Relaxed structures from a DFT study of Mn substituting for Co at the coincidence interface of B20 CoSi(001) with O-terminated α-quartz SiO2(0001)

They can include metastable forms and reference structures, such as a clean host or a free molecule. Learned potentials proposed many of the starting structures, and made any amorphous part.

A periodic cell (Co80MnO84Si116, net moment 24.1 μB), relaxed in r2SCAN with the first 53 atoms held:
281
Lattice="8.7644 0 0 -4.3822 17.5288 0 0.4487 0.4788 22.386" pbc="T T T"
Si 4.961 2.106 0.055
Si 5.24 7.024 0.192
Co 1.742 8.999 0.379
Si 0.798 11.449 0.407
Si 0.875 2.585 0.453
Si -3.545 15.672 0.505
Si 0.904 15.664 0.513
Co 1.72 0.313 0.612
Co 6.08 4.742 0.554
Co 1.71 4.808 0.555
Si 0.775 6.864 0.585
Co 6.117 9.206 0.722
Co 1.696 13.531 0.729
Co 6.09 0.322 0.773
Co -2.66 13.545 0.801
Si -0.496 4.602 1.247
Si 8.269 0.207 1.279
Si -0.508 8.976 1.32
Si 3.877 13.313 1.329
Si 3.868 0.141 1.441
Co 3.057 2.437 1.383
Si 3.843 4.599 1.356
Co -1.408 6.84 1.446
Co 3.075 6.915 1.446
Si 3.875 9.056 1.356
Co -1.292 11.284 1.366
Si -0.504 13.457 1.439
Co 7.423 2.461 1.516
Co 2.893 11.208 1.535
Co -1.381 15.606 1.588
Co 3.031 15.618 1.562
Si 5.923 9.866 20.24
Si 1.779 1.91 20.289
Si 1.935 6.838 20.293
Si 1.665 12.05 20.29
Si -2.712 14.77 20.303
Si 1.408 17.558 20.334
Si 5.902 5.007 20.362
O 5.599 11.293 20.96
O 2.257 5.487 21.055
O 2.32 0.68 21.152
O 5.605 1.396 21.216
O 0.958 2.953 21.24
O -2.026 13.551 21.185
O 5.63 6.295 21.336
O 5.339 15.816 21.296
O 1.158 16.252 21.252
O 1.503 8 21.426
O 6.083 8.739 21.401
O 1.635 10.843 21.438
O 1.351 13.187 21.415
O 6.093 3.86 21.544
Si -2.283 12.115 22.076
Co 0.818 1.565 2.696
Co 5.184 1.574 2.748
Si 1.703 3.8 2.692
Si 6.034 3.771 2.681
Co 0.809 5.926 2.728
Co 5.171 5.914 2.714
Si 6.028 8.148 2.747
Si 1.686 8.171 2.707
Co 0.77 10.274 2.668
Co 5.177 10.33 2.794
Si -2.736 12.509 2.776
Si 1.652 12.555 2.795
Co 0.79 14.711 2.849
Co 5.15 14.7 2.796
Si -2.718 16.947 2.778
Si 1.689 16.933 2.807
Si -1.337 5.958 3.532
Si -1.369 10.345 3.539
Si 3.043 1.592 3.559
Si 7.44 1.584 3.567
Co -0.421 3.71 3.64
Co 3.934 3.712 3.62
Si 3.042 5.969 3.551
Co -0.439 8.108 3.633
Co 3.929 8.1 3.647
Si 3.035 10.338 3.584
Si -1.361 14.729 3.644
Si 3.038 14.731 3.625
Co -0.459 12.464 3.677
Co 3.911 12.476 3.703
Co -0.432 16.878 3.712
Co 3.946 16.886 3.682
Co 1.734 0.286 4.929
Co 6.132 0.291 4.939
Co 1.741 4.635 4.886
Co 6.131 4.622 4.853
Si 0.859 6.77 4.945
Si 5.236 6.761 4.944
Co 1.719 9.042 4.889
Co 6.087 9.016 4.905
Co -2.671 13.406 4.944
Si 0.882 2.407 4.965
Si 5.236 2.406 4.956
Si 0.827 11.151 4.978
Si 5.245 11.168 4.999
Co 1.722 13.389 4.95
Si -3.533 15.557 5.01
Si 0.849 15.562 5.05
Si 8.253 0.201 5.836
Co 3.02 2.424 5.849
Co 7.37 2.464 5.809
Si -0.504 4.605 5.752
Si 3.869 4.576 5.76
Co -1.388 6.816 5.781
Co 2.99 6.82 5.81
Si -0.549 8.977 5.762
Si 3.853 8.958 5.79
Si -0.527 13.369 5.824
Si 3.862 13.377 5.82
Co 2.98 15.639 5.842
Si 3.854 0.206 5.857
Co -1.393 11.224 5.872
Co 2.956 11.228 5.86
Co -1.396 15.626 5.853
Co 0.771 1.532 7.098
Co 5.233 1.502 7.08
Si 1.694 3.737 7.139
Co 0.826 5.897 7.091
Co 5.186 5.883 7.071
Si 6.041 8.133 7.113
Co 0.808 10.22 7.078
Co 5.125 10.297 7.125
Co 5.168 14.711 7.144
Si 6.09 3.728 7.208
Si 1.691 8.113 7.167
Si -2.731 12.543 7.227
Co 0.801 14.696 7.178
Si -2.704 16.941 7.224
Si 1.623 12.491 7.253
Si 1.688 16.937 7.341
Si 3.035 5.936 7.949
Si 7.452 5.979 7.938
Si -1.391 14.687 7.891
Si 2.961 14.721 7.89
Si 7.409 1.521 7.971
Co 3.941 3.714 7.967
Co -0.422 3.765 7.952
Co -0.459 8.082 7.95
Si 2.974 10.311 7.982
Si -1.258 10.401 8.047
Co 3.862 12.522 8.032
Si 3.178 1.58 8.057
Co 3.893 8.058 8.053
Co -0.509 12.592 8.079
Co -0.476 16.847 8.2
Co 3.93 16.878 8.185
Co 1.709 0.436 9.248
Co 6.161 4.712 9.244
Co 6.122 9.039 9.175
Co 1.702 4.622 9.292
Si 5.3 6.804 9.341
Co 1.757 8.901 9.386
Co -2.728 13.398 9.386
Si 0.691 2.42 9.54
Si 0.814 6.796 9.458
Co 0.637 11.022 9.51
Si 5.229 11.102 9.454
Si -2.898 15.751 9.534
Co 1.743 16.005 9.472
Co 5.41 0.881 9.638
Mn 1.817 13.226 9.609
Co 7.154 2.657 9.844
Si 4.032 4.715 9.938
Co -0.257 14.63 9.853
Co 3.85 14.792 9.879
Si -0.531 9.06 10.034
Co -1.336 6.963 10.137
Co 2.985 11.042 10.056
Co 3.031 2.499 10.216
Si -0.508 4.71 10.197
Co 2.968 6.676 10.239
Si 4.017 9.007 10.168
Si 3.22 17.744 10.2
Si -0.939 12.424 10.416
Si -0.877 17.615 10.511
Si 4.162 12.787 10.757
Si 5.698 2.17 11.425
Si 1.886 5.112 11.441
Si 1.69 14.899 11.373
Si 1.612 10.025 11.476
O 4.029 8.025 11.589
O 3.797 17.693 11.765
O 0.198 4.94 11.912
O 4.271 2.845 11.999
O 7.097 6.771 12.01
O -1.26 12.116 12.013
O 0.195 14.958 12.121
O -1.186 17.098 12.067
O 0.173 9.962 12.311
O 4.378 12.783 12.386
O 2.614 14.776 12.713
O 6.495 1.881 12.839
O 2.518 4.558 12.837
O 2.515 9.687 12.82
Si -0.699 5.975 12.954
Si 7.853 1.006 13.118
Si 3.633 8.565 13.096
Si -0.558 11.164 13.12
Si -0.494 16.061 13.106
Si 3.638 3.518 13.358
Si 3.673 13.789 13.434
O 0.334 1.937 13.594
O 0.458 6.838 13.681
O 4.894 9.233 13.812
O 0.502 12.069 13.933
O 7.353 4.992 14.018
O 3.023 7.376 14.003
O 0.589 16.88 13.965
O -1.563 10.431 14.118
O 4.778 14.739 14.079
O -1.456 15.255 14.106
O 2.904 2.362 14.196
O 4.774 4.296 14.155
O 3.121 17.535 14.336
O 2.954 12.884 14.548
Si 1.431 2.022 14.795
Si 1.627 7.05 14.773
Si 6.034 9.635 14.869
Si 6.138 4.56 14.984
Si -2.668 14.654 14.981
Si 1.588 12.259 15.114
Si 1.75 17.091 15.067
O 1.507 0.577 15.492
O -2.409 13.132 15.481
O 1.822 5.707 15.63
O 6.574 8.28 15.572
O 6.543 3.199 15.739
O 1.222 8.281 15.732
O 1.948 10.832 15.758
O 2.05 15.696 15.816
O 1.079 3.176 15.871
O 5.839 5.754 16.024
O 5.475 10.652 15.997
O 5.651 0.718 16.092
O 1 13.283 16.223
O -2.932 15.556 16.281
Si 1.473 9.581 16.649
Si 5.858 12.092 16.63
Si 1.415 4.542 16.672
Si 6.108 7.199 16.685
Si -3.012 17.096 16.741
Si 5.998 2.123 16.822
Si 1.454 14.678 16.921
O 4.721 7.697 17.343
O 4.506 12.62 17.333
O 0.09 9.981 17.378
O 4.675 2.717 17.518
O 0.073 4.948 17.474
O 4.331 17.293 17.487
O 0.151 15.363 17.564
O 2.672 4.396 17.671
O 2.624 9.283 17.732
O -1.704 11.918 17.709
O -1.725 17.323 17.684
O 7.271 7.062 17.799
O 7.17 1.897 17.903
O 2.611 14.369 18.011
Si 3.816 8.465 18.433
Si -0.636 10.949 18.442
Si 3.771 3.589 18.536
Si 3.772 13.381 18.55
Si -0.685 16.392 18.494
Si 8.154 0.815 18.594
Si -0.535 5.99 18.552
O 0.695 1.555 19.139
O 0.339 17.457 19.139
O 4.733 9.534 19.228
O 0.463 11.845 19.229
O 4.748 4.639 19.319
O 0.67 6.773 19.265
O 4.904 14.195 19.339
O 3.209 7.408 19.47
O -1.424 9.999 19.487
O 3.052 12.28 19.513
O -1.506 15.45 19.505
O 3.047 2.638 19.587
O 7.314 5.181 19.617
O 2.913 17.567 19.724

A periodic cell (Co80MnO84Si116, net moment 24.2 μB), relaxed in r2SCAN with the first 53 atoms held:
281
Lattice="8.7644 0 0 -4.3822 17.5288 0 0.4487 0.4788 22.386" pbc="T T T"
Si 4.961 2.106 0.055
Si 5.24 7.024 0.192
Co 1.742 8.999 0.379
Si 0.798 11.449 0.407
Si 0.875 2.585 0.453
Si -3.545 15.672 0.505
Si 0.904 15.664 0.513
Co 1.72 0.313 0.612
Co 6.08 4.742 0.554
Co 1.71 4.808 0.555
Si 0.775 6.864 0.585
Co 6.117 9.206 0.722
Co 1.696 13.531 0.729
Co 6.09 0.322 0.773
Co -2.66 13.545 0.801
Si -0.496 4.602 1.247
Si 8.269 0.207 1.279
Si -0.508 8.976 1.32
Si 3.877 13.313 1.329
Si 3.868 0.141 1.441
Co 3.057 2.437 1.383
Si 3.843 4.599 1.356
Co -1.408 6.84 1.446
Co 3.075 6.915 1.446
Si 3.875 9.056 1.356
Co -1.292 11.284 1.366
Si -0.504 13.457 1.439
Co 7.423 2.461 1.516
Co 2.893 11.208 1.535
Co -1.381 15.606 1.588
Co 3.031 15.618 1.562
Si 5.923 9.866 20.24
Si 1.779 1.91 20.289
Si 1.935 6.838 20.293
Si 1.665 12.05 20.29
Si -2.712 14.77 20.303
Si 1.408 17.558 20.334
Si 5.902 5.007 20.362
O 5.599 11.293 20.96
O 2.257 5.487 21.055
O 2.32 0.68 21.152
O 5.605 1.396 21.216
O 0.958 2.953 21.24
O -2.026 13.551 21.185
O 5.63 6.295 21.336
O 5.339 15.816 21.296
O 1.158 16.252 21.252
O 1.503 8 21.426
O 6.083 8.739 21.401
O 1.635 10.843 21.438
O 1.351 13.187 21.415
O 6.093 3.86 21.544
Si -2.283 12.115 22.076
Co 0.814 1.569 2.694
Co 5.178 1.578 2.741
Si 1.698 3.8 2.692
Si 6.032 3.773 2.682
Co 0.805 5.927 2.731
Co 5.167 5.915 2.715
Si 6.025 8.147 2.747
Si 1.685 8.171 2.709
Co 0.769 10.274 2.668
Co 5.175 10.33 2.793
Si -2.737 12.509 2.775
Si 1.657 12.557 2.797
Co 5.147 14.695 2.798
Si -2.724 16.946 2.776
Si 1.688 16.934 2.808
Co 0.79 14.71 2.851
Si -1.342 5.96 3.535
Si -1.368 10.344 3.538
Si 3.036 1.592 3.555
Si 7.43 1.579 3.566
Co -0.427 3.713 3.638
Co 3.926 3.717 3.618
Si 3.038 5.97 3.554
Co -0.439 8.107 3.636
Co 3.925 8.101 3.647
Si 3.033 10.34 3.586
Si -1.361 14.729 3.643
Si 3.036 14.735 3.631
Co -0.452 12.464 3.671
Co 3.91 12.477 3.709
Co -0.436 16.872 3.705
Co 3.942 16.886 3.676
Co 1.72 0.282 4.92
Co 6.11 0.284 4.94
Si 5.228 2.411 4.94
Co 1.732 4.635 4.888
Co 6.12 4.631 4.854
Si 5.23 6.762 4.949
Co 1.714 9.047 4.896
Co 6.087 9.012 4.905
Co -2.667 13.41 4.939
Si 0.868 2.405 4.962
Si 0.853 6.769 4.953
Si 0.833 11.159 4.986
Si 5.243 11.165 4.994
Co 1.725 13.394 4.957
Si -3.547 15.556 5.013
Si 0.846 15.558 5.063
Si 3.828 0.211 5.828
Si 8.241 0.213 5.819
Co 3.005 2.435 5.845
Co 7.347 2.473 5.79
Si -0.516 4.607 5.755
Si 3.862 4.578 5.764
Co -1.393 6.818 5.789
Co 2.986 6.823 5.815
Si -0.547 8.979 5.767
Si 3.85 8.956 5.787
Co -1.388 11.211 5.846
Si -0.506 13.358 5.813
Si 3.857 13.372 5.831
Co 2.941 11.237 5.87
Co -1.403 15.636 5.856
Co 2.976 15.616 5.867
Co 0.783 1.546 7.1
Co 5.168 1.502 7.057
Si 1.676 3.743 7.142
Co 0.817 5.899 7.101
Co 5.176 5.881 7.084
Si 6.04 8.131 7.122
Co 0.817 10.236 7.095
Co 5.132 10.283 7.111
Si 6.073 3.725 7.217
Si 1.685 8.117 7.17
Si -2.73 12.523 7.195
Co 0.812 14.691 7.205
Co 5.157 14.697 7.152
Si -2.736 16.923 7.237
Si 1.646 16.927 7.311
Si 1.654 12.493 7.396
Si -1.393 14.631 7.83
Si 7.399 1.559 7.913
Co 3.924 3.704 7.981
Co -0.442 3.778 7.972
Si 3.024 5.944 7.954
Si 7.439 5.986 7.951
Co -0.46 8.094 7.956
Si 2.995 10.295 7.969
Si -1.263 10.399 8.031
Co 3.916 12.469 8.007
Co -0.539 12.556 8.029
Si 2.997 14.703 7.958
Si 3.097 1.588 8.056
Co 3.89 8.066 8.066
Co 3.885 16.941 8.06
Co -0.532 16.814 8.314
Co 6.124 9.057 9.18
Co 1.64 0.398 9.287
Co 1.7 4.629 9.302
Co 6.154 4.701 9.269
Si 5.296 6.813 9.356
Co 1.739 8.941 9.386
Co -2.715 13.389 9.359
Mn 5.529 0.842 9.499
Si 0.688 2.425 9.523
Si 0.811 6.816 9.463
Co 0.669 11.14 9.524
Si 5.234 11.126 9.467
Co 1.832 16.041 9.473
Co 1.964 13.419 9.583
Si -2.493 15.714 9.677
Co -0.243 14.547 9.787
Co 4.127 15.103 9.834
Co 7.167 2.648 9.865
Si 4.016 4.725 9.944
Si -0.525 9.099 10.028
Co 2.961 11.093 10.013
Co -1.34 6.98 10.142
Si 7.929 0.275 10.2
Co 2.979 2.503 10.239
Si -0.501 4.741 10.199
Co 2.959 6.699 10.242
Si 4.01 9.052 10.162
Si -1.015 12.387 10.414
Si 4.077 12.951 10.591
Si -0.918 17.699 10.586
Si 1.685 14.807 11.329
Si 5.784 2.27 11.5
Si 1.89 5.135 11.45
Si 1.626 10.048 11.464
O 4.031 8.071 11.582
O 3.886 17.707 11.834
O 0.202 4.958 11.92
O 4.322 2.889 12.026
O 7.103 6.794 12.023
O -1.292 12.098 12.022
O 0.195 14.926 12.072
O -1.175 17.097 12.119
O 4.322 12.817 12.221
O 0.182 9.969 12.294
O 2.63 14.789 12.661
O 2.526 4.575 12.844
O 2.537 9.742 12.812
O 6.545 1.9 12.899
Si -0.691 5.997 12.963
Si 3.645 8.608 13.092
Si -0.549 11.164 13.117
Si -0.447 16.026 13.099
Si 7.909 1.023 13.166
Si 3.691 13.778 13.349
Si 3.66 3.557 13.377
O 0.372 1.981 13.627
O 0.474 6.856 13.683
O 4.915 9.262 13.804
O 0.522 12.078 13.906
O 0.665 16.832 13.934
O 7.367 5.018 14.036
O 3.031 7.421 13.999
O 4.837 14.691 13.982
O -1.526 10.426 14.141
O -1.398 15.231 14.119
O 2.943 2.394 14.218
O 4.787 4.35 14.171
O 3.17 17.555 14.384
O 2.99 12.867 14.474
Si 1.471 2.054 14.822
Si 1.642 7.077 14.773
Si 6.051 9.642 14.875
Si -2.651 14.644 14.947
Si 6.155 4.582 15.004
Si 1.624 12.266 15.073
Si 1.782 17.095 15.071
O 1.538 0.608 15.509
O -2.402 13.134 15.485
O 1.85 5.737 15.633
O 6.576 8.28 15.574
O 6.545 3.207 15.74
O 1.224 8.303 15.734
O 1.969 10.844 15.74
O 2.087 15.718 15.846
O 1.109 3.205 15.893
O 5.489 10.656 16.002
O 5.634 0.73 16.065
O 5.859 5.759 16.06
O 1.048 13.299 16.18
O -2.973 15.569 16.218
Si 1.479 9.606 16.643
Si 5.859 12.1 16.634
Si 1.429 4.581 16.681
Si 6.107 7.215 16.701
Si -3.014 17.095 16.728
Si 5.989 2.126 16.813
Si 1.472 14.681 16.919
O 4.71 7.714 17.336
O 4.5 12.622 17.328
O 0.092 10.012 17.363
O 4.665 2.726 17.506
O 0.072 4.99 17.458
O 4.335 17.296 17.482
O 0.154 15.343 17.556
O 2.674 4.431 17.693
O 2.62 9.306 17.736
O -1.709 11.935 17.721
O -1.726 17.287 17.675
O 7.26 7.094 17.827
O 7.159 1.886 17.894
O 2.608 14.363 18.027
Si 3.808 8.477 18.432
Si -0.638 10.96 18.442
Si 3.769 3.595 18.536
Si -0.678 16.374 18.491
Si 8.153 0.814 18.59
Si -0.541 6.009 18.556
Si 3.773 13.376 18.554
O 0.692 1.557 19.139
O 0.343 17.446 19.133
O 4.73 9.537 19.232
O 0.463 11.851 19.23
O 4.749 4.637 19.322
O 0.665 6.781 19.274
O 4.907 14.193 19.336
O 3.203 7.412 19.463
O -1.426 10.001 19.48
O 3.055 12.273 19.517
O -1.497 15.439 19.509
O 3.044 2.635 19.578
O 7.312 5.18 19.611
O 2.913 17.568 19.722

A periodic cell (Co80MnO84Si116, net moment 22.2 μB), relaxed in r2SCAN with the first 53 atoms held:
281
Lattice="8.7644 0 0 -4.3822 17.5288 0 0.4487 0.4788 22.386" pbc="T T T"
Si 4.961 2.106 0.055
Si 5.24 7.024 0.192
Co 1.742 8.999 0.379
Si 0.798 11.449 0.407
Si 0.875 2.585 0.453
Si -3.545 15.672 0.505
Si 0.904 15.664 0.513
Co 1.72 0.313 0.612
Co 6.08 4.742 0.554
Co 1.71 4.808 0.555
Si 0.775 6.864 0.585
Co 6.117 9.206 0.722
Co 1.696 13.531 0.729
Co 6.09 0.322 0.773
Co -2.66 13.545 0.801
Si -0.496 4.602 1.247
Si 8.269 0.207 1.279
Si -0.508 8.976 1.32
Si 3.877 13.313 1.329
Si 3.868 0.141 1.441
Co 3.057 2.437 1.383
Si 3.843 4.599 1.356
Co -1.408 6.84 1.446
Co 3.075 6.915 1.446
Si 3.875 9.056 1.356
Co -1.292 11.284 1.366
Si -0.504 13.457 1.439
Co 7.423 2.461 1.516
Co 2.893 11.208 1.535
Co -1.381 15.606 1.588
Co 3.031 15.618 1.562
Si 5.923 9.866 20.24
Si 1.779 1.91 20.289
Si 1.935 6.838 20.293
Si 1.665 12.05 20.29
Si -2.712 14.77 20.303
Si 1.408 17.558 20.334
Si 5.902 5.007 20.362
O 5.599 11.293 20.96
O 2.257 5.487 21.055
O 2.32 0.68 21.152
O 5.605 1.396 21.216
O 0.958 2.953 21.24
O -2.026 13.551 21.185
O 5.63 6.295 21.336
O 5.339 15.816 21.296
O 1.158 16.252 21.252
O 1.503 8 21.426
O 6.083 8.739 21.401
O 1.635 10.843 21.438
O 1.351 13.187 21.415
O 6.093 3.86 21.544
Si -2.283 12.115 22.076
Co 0.814 1.567 2.693
Co 5.184 1.583 2.746
Si 1.699 3.801 2.688
Si 6.04 3.776 2.694
Co 0.807 5.934 2.731
Co 5.167 5.914 2.711
Si 6.023 8.147 2.746
Si 1.683 8.173 2.709
Co 0.769 10.276 2.668
Co 5.166 10.328 2.792
Si -2.744 12.506 2.769
Si 1.654 12.559 2.795
Co 0.788 14.715 2.85
Co 5.145 14.695 2.8
Si -2.722 16.949 2.78
Si 1.689 16.94 2.814
Si -1.345 5.953 3.536
Si -1.373 10.342 3.526
Si 3.037 1.593 3.558
Si 7.435 1.589 3.579
Co -0.418 3.724 3.615
Co 3.929 3.711 3.627
Si 3.041 5.974 3.553
Co -0.447 8.108 3.632
Si 3.024 10.339 3.587
Si -1.364 14.734 3.64
Si 3.034 14.741 3.631
Co 3.928 8.105 3.651
Co -0.46 12.464 3.664
Co 3.902 12.481 3.705
Co -0.443 16.881 3.705
Co 3.944 16.89 3.675
Co 1.718 0.291 4.928
Co 6.107 0.281 4.944
Co 1.733 4.641 4.878
Co 6.106 4.632 4.871
Si 5.224 6.759 4.948
Co 6.08 9.03 4.907
Co 1.701 9.054 4.906
Co -2.677 13.405 4.929
Si 0.861 2.413 4.958
Si 5.236 2.405 4.968
Si 0.849 6.775 4.95
Si 0.827 11.166 4.979
Si 5.221 11.165 4.988
Co 1.721 13.402 4.953
Si -3.549 15.566 5.012
Si 0.847 15.572 5.058
Si -0.517 4.605 5.739
Si 3.837 0.217 5.846
Si 8.228 0.218 5.826
Co 2.997 2.44 5.84
Co 7.382 2.47 5.821
Si 3.858 4.586 5.763
Co -1.398 6.824 5.785
Co 2.971 6.834 5.82
Si -0.551 8.977 5.763
Si 3.83 8.96 5.793
Co -1.409 11.214 5.843
Si -0.51 13.37 5.783
Si 3.85 13.377 5.83
Co -1.407 15.633 5.84
Co 2.931 11.234 5.874
Co 2.974 15.627 5.869
Co 5.17 1.512 7.098
Co 0.761 1.55 7.105
Si 1.683 3.746 7.141
Co 0.805 5.899 7.096
Co 5.164 5.898 7.084
Si 6.024 8.128 7.131
Co 0.772 10.273 7.102
Co 5.117 10.277 7.108
Si 6.055 3.724 7.195
Si 1.671 8.138 7.188
Si -2.762 12.527 7.179
Co 0.806 14.677 7.199
Co 5.144 14.716 7.156
Si -2.734 16.938 7.222
Si 1.632 16.945 7.32
Si 1.661 12.526 7.365
Si -1.393 14.634 7.817
Co -0.434 3.771 7.95
Si 7.427 5.981 7.936
Si 7.365 1.536 7.961
Co 3.912 3.721 7.975
Si 3.016 5.952 7.955
Co -0.48 8.087 7.954
Si 2.966 10.312 8.001
Si -1.316 10.38 8.006
Co -0.565 12.526 7.97
Co 3.908 12.457 8.009
Si 2.993 14.731 7.953
Si 3.134 1.583 8.056
Co 3.867 8.087 8.085
Co 3.884 16.944 8.082
Co -0.546 16.791 8.265
Co 6.142 4.708 9.24
Co 6.121 9.056 9.203
Co 1.679 0.436 9.268
Co 1.678 4.636 9.291
Si 5.274 6.81 9.349
Co -2.766 13.428 9.33
Co 1.687 8.969 9.413
Si 0.67 2.429 9.529
Si 0.794 6.807 9.465
Si 5.224 11.132 9.469
Co 1.734 16.026 9.456
Co 5.461 0.852 9.632
Mn 0.649 11.341 9.647
Co 2.037 13.461 9.561
Si -2.516 15.746 9.618
Co 7.145 2.673 9.845
Co -0.236 14.41 9.773
Si 4.014 4.724 9.938
Co 4.105 15.158 9.851
Si -0.529 8.987 10.048
Co -1.369 6.938 10.147
Co 3.021 11.085 10.08
Co 3.013 2.507 10.224
Si -0.525 4.716 10.209
Co 2.944 6.694 10.243
Si 3.999 9.041 10.19
Si 3.256 17.687 10.2
Si -1.297 12.398 10.545
Si -0.835 17.664 10.516
Si 4.067 12.97 10.616
Si 1.666 14.798 11.31
Si 5.702 2.162 11.419
Si 1.877 5.116 11.442
O 4.019 8.021 11.594
Si 1.785 10.082 11.557
O 3.815 17.704 11.772
O 0.192 4.935 11.922
O 4.261 2.819 11.991
O 7.081 6.75 12.031
O -1.131 17.074 12.048
O 0.177 14.863 12.065
O 0.28 10.322 12.193
O -1.514 12.172 12.173
O 4.365 12.937 12.242
O 2.616 14.849 12.639
O 6.487 1.872 12.838
O 2.521 4.549 12.827
O 2.475 9.56 12.945
Si -0.692 5.974 12.97
Si 7.849 1.006 13.123
Si 3.663 8.487 13.133
Si -0.481 15.985 13.061
Si -0.608 11.263 13.164
Si 3.64 3.507 13.35
Si 3.64 13.828 13.367
O 0.327 1.939 13.606
O 0.485 6.847 13.662
O 4.929 9.187 13.807
O 3.079 7.286 14.04
O 0.354 12.201 14.042
O -1.5 15.202 14.022
O 0.599 16.766 13.958
O 4.792 4.286 14.126
O 7.373 5.008 14.058
O -1.463 10.278 14.091
O 4.716 14.726 14.124
O 2.901 2.365 14.202
O 3.112 17.53 14.334
O 2.888 12.855 14.404
Si 1.431 2.007 14.801
Si 1.647 7.019 14.775
Si 6.082 9.576 14.859
Si 6.138 4.544 14.986
Si -2.684 14.63 14.954
Si 1.562 12.284 15.109
Si 1.745 17.064 15.056
O 1.51 0.552 15.476
O -2.418 13.107 15.452
O 1.785 5.667 15.624
O 6.587 8.22 15.578
O 6.537 3.171 15.722
O 1.26 8.26 15.731
O 1.913 10.828 15.696
O 2.087 15.702 15.845
O 1.077 3.136 15.901
O 5.812 5.713 16.048
O 5.528 10.628 15.957
O 5.61 0.703 16.053
O 1.085 13.283 16.283
O -2.881 15.537 16.262
Si 1.484 9.583 16.623
Si 5.869 12.071 16.612
Si 1.41 4.511 16.685
Si 6.099 7.159 16.699
Si -2.989 17.074 16.73
Si 5.991 2.092 16.801
Si 1.501 14.694 16.96
O 4.72 7.687 17.346
O 4.51 12.586 17.321
O 0.107 9.97 17.375
O 4.688 2.7 17.523
O 0.076 4.915 17.499
O 4.364 17.255 17.498
O 0.185 15.359 17.593
O 2.686 4.387 17.662
O 2.654 9.317 17.697
O -1.689 11.909 17.688
O -1.699 17.317 17.665
O 7.263 7.027 17.81
O 7.179 1.844 17.858
O 2.661 14.394 18.045
Si 3.815 8.475 18.423
Si -0.627 10.94 18.434
Si 3.781 3.579 18.533
Si 3.793 13.358 18.549
Si -0.675 16.392 18.498
Si 8.166 0.788 18.585
Si -0.531 5.969 18.564
O 0.693 1.55 19.139
O 0.337 17.468 19.142
O 4.735 9.535 19.225
O 0.465 11.84 19.227
O 4.753 4.637 19.313
O 0.668 6.767 19.267
O 4.934 14.161 19.332
O 3.193 7.424 19.457
O -1.427 9.998 19.478
O 3.053 12.268 19.508
O -1.51 15.459 19.505
O 3.047 2.638 19.585
O 7.323 5.165 19.636
O 2.912 17.56 19.719
